Computed values

1. amorphous InGaZnO4 (cooled at 270 K/ps), O atom (bonded to 2 In and 2 Zn; 2.79 Å from the defect) at an O vacancy (charge 0; the missing O was bonded to 1 In, 1 Ga and 2 Zn; nearest metals Ga at 1.5 Å, In at 1.9 Å, Zn at 2.2 Å, Zn at 2.5 Å and In at 3.5 Å): r2SCAN (remark: such values missed their lab check; a learned potential made the glass) quadrupole coupling C_Q of ¹⁷O 2.33 MHz, field-gradient asymmetry η 0.40
2. a-In–Ga–Zn–O with cation ratio In:Ga:Zn = 2:1:2, O atom (bonded to 2 Ga and 1 Zn at 1.79 to 1.98 Å), pristine structure from quench run 3: LAK on r2SCAN geometries (remark: such values missed their lab check; a learned potential made the glass) quadrupole coupling C_Q of ¹⁷O 2.63 MHz
3. a-In–Ga–Zn–O with cation ratio In:Ga:Zn = 1:3:2, O atom (bonded to 2 Ga and 1 Zn at 1.82 to 2.00 Å) (the higher in coupling of 2 such), pristine structure from quench run 7: LAK on r2SCAN geometries (remark: such values missed their lab check; a learned potential made the glass) quadrupole coupling C_Q of ¹⁷O 5.23 MHz
4. Ga2O3 in the amorphous state, O atom (bonded to 3 Ga; 1.92 Å from the defect) at an O vacancy (charge +2; the missing O was bonded to 4 Ga; nearest metals Ga at 2.1 Å, Ga at 2.2 Å, Ga at 2.3 Å, Ga at 2.4 Å and Ga at 3.3 Å): r2SCAN (remark: such values missed their lab check; a learned potential made the glass) quadrupole coupling C_Q of ¹⁷O 3.96 MHz, field-gradient asymmetry η 0.74